Computed values

According to r²SCAN, a (001) film of Ir2O2F3 (about 11 Å thick (on the ordered crystal's own axes), with Br for the outermost F) has a net magnetic moment μ of 0.13 μB/atom.
According to BEEF-vdW, UAuSn (#194) has a net magnetic moment μ of 1.02 μB/atom.
According to vdW-DF2, a (100) slab of W₂Co₃Pt₄ (#12) (12.1 Å film) has a net magnetic moment μ of 0.20 μB/atom.
At the optB86b-vdW level, CoRuNi₂Si₂ (#31) shows a net magnetic moment μ of 0.17 μB/atom.
According to GGA-PBEsol, ScFe6Ge6 (P6/mmm) (remark: not the ground state) has a net magnetic moment μ of 0.58 μB/atom.
According to r²SCAN, a (101̄0) slab of Mg₂MnPd₃ (#164) (11.4 Å film) (remark: not the ground state) has a net magnetic moment μ of 0.78 μB/atom.
At the r²SCAN+rVV10 level, YFeF₆ (#225) shows a net magnetic moment μ of 0.62 μB/atom.
At the HSE06 level, a (100) slab of Ni₈Cu₃ (#12) (7.5 Å film) shows a net magnetic moment μ of 0.65 μB/atom.
According to r²SCAN+rVV10, a sheet of MoVPt2Se8 (P2) (2 layers) has a net magnetic moment μ of 0.08 μB/atom.
At the GGA-PBEsol level, FeAu3Al2 (P4/mmm) shows a net magnetic moment μ of 0.46 μB/atom.
At the HSE06 level, CoNiCu₂ (#160) shows a net magnetic moment μ of 0.67 μB/atom.
At the HSEsol level, an ultrathin sheet of MnAs₂F₁₂ (#2) (2 layers) shows a net magnetic moment μ of 0.33 μB/atom.